| crystal | symmetry | case | theory | remark | result |
|---|---|---|---|---|---|
| amorphous Al2O3 on amorphous InGaZnO4 | - | Al atom (bonded to 3 O at 1.77 to 2.01 Å; 1.6 Å from the defect's centre; 3.7 Å into the amorphous Al2O3 from the interface) at an O vacancy (charge 0; 5.1 Å into the amorphous Al2O3 from the interface) in a stack | HSE06 ΔSCF | atoms' shifts narrowly missed their lab check; one small model of the interface; the frozen core made Al's shifts 12% off in test molecules | core-level shift (CLS) of Al 2p from its mean binding energy inside the pristine (defect-free) amorphous Al2O3 -0.83 eV |
| AlAs (aluminum arsenide) | - | Al vacancy defect (Vac_Al), charge -3, atom: Al with 4 As at 2.40 to 2.49 Å, 3.9 Å from the defect | HSE06 ΔSCF on r2SCAN geometries | such values missed their lab check, which had only other elements | Al 2p core-level shift (CLS) referenced to the ideal bulk crystal -1.06 eV |
| a-Al2O3/a-InGaZn4O7 stack | - | Al atom (bonded to 4 O at 1.77 to 1.89 Å; 1.3 Å from the defect's centre; 2.1 Å into the amorphous Al2O3 from the interface) at an O vacancy with added 2 H (charge +2; 1.4 Å into the amorphous Al2O3 from the interface) in a stack | r2SCAN ΔSCF on HSE06 geometries | atoms' shifts narrowly missed their lab check; one small model of the interface; includes a wider rearrangement of the stack; the frozen core made Al's shifts 12% off in test molecules | core-level shift (CLS) of Al 2p from its mean binding energy inside the pristine (defect-free) amorphous Al2O3 1.07 eV |
| a-Al2O3/a-SiO2 stack | - | Al atom (bonded to 1 H at 1.68 Å and 4 O at 1.79 to 1.96 Å; bonded to the added H; 1.6 Å into the amorphous Al2O3 from the interface) at interstitial H (charge -1; 2.2 Å into the amorphous Al2O3 from the interface) in a stack | PBEsol ΔSCF on HSE06 geometries | atoms' shifts narrowly missed their lab check; one small model of the interface; includes a wider rearrangement of the stack; the frozen core made Al's shifts 12% off in test molecules | core-level shift (CLS) of Al 2p from its mean binding energy inside the pristine (defect-free) amorphous Al2O3 -0.20 eV; initial-state contribution to the Al 2p core-level shift relative to the mean line position inside defect-free amorphous Al2O3 -0.03 eV; final-state relaxation component of the aluminum 2p photoemission shift from the average line inside the amorphous Al2O3 before the defect is introduced -0.17 eV |
| Al2O3/Si(001) stack | - | Al atom (bonded to 4 O at 1.71 to 1.93 Å; 2.0 Å into the amorphous Al2O3 from the interface) in a stack | r2SCAN ΔSCF on HSE06 geometries | atoms' shifts narrowly missed their lab check; one small model of the interface; the frozen core made Al's shifts 12% off in test molecules | Al 2p core-level shift with respect to the mean binding energy in the a-Al2O3 interior -0.47 eV |
| Al2O3 on As-terminated In0.5Ga0.5As(001) | - | Al atom (bonded to 4 O at 1.72 to 1.88 Å; 1.8 Å into the amorphous Al2O3 from the interface) in a stack | r2SCAN ΔSCF on HSE06 geometries | atoms' shifts narrowly missed their lab check; one small model of the interface; the alloy is an ordered stand-in; the frozen core made Al's shifts 12% off in test molecules | Al 2p core-level shift with respect to the mean binding energy in the a-Al2O3 interior -0.60 eV |
| pseudomorphic AlAs/GaAs(001) | - | Al atom (bonded to 4 As at 2.46 Å; 6.4 Å into the AlAs from the interface) in a stack | PBEsol ΔSCF on HSE06 geometries | atoms' shifts narrowly missed their lab check; one small model of the interface; the frozen core made Al's shifts 12% off in test molecules | Al 2p BE shift (reference: mean peak position inside the AlAs) 0.00 eV; ΔEB(Al 2p, initial state) relative to the AlAs interior mean 0.00 eV; final-state screening component of the Al 2p XPS shift from the mean line in the bulk-like region of the AlAs 0.00 eV |
| wurtzite AlN | P63mc | interstitial C, charge -2, atom: Al with 1 C at 1.80 Å and 3 N at 1.89 to 1.92 Å, 1.8 Å from the defect | r2SCAN ΔSCF | such values missed their lab check, which had only other elements | Al 2p core-level shift (CLS) referenced to the ideal bulk crystal -2.27 eV; initial-state contribution to the Al 2p core-level shift relative to the perfect crystal -2.07 eV; final-state contribution to the Al 2p core-level shift relative to the perfect crystal -0.20 eV |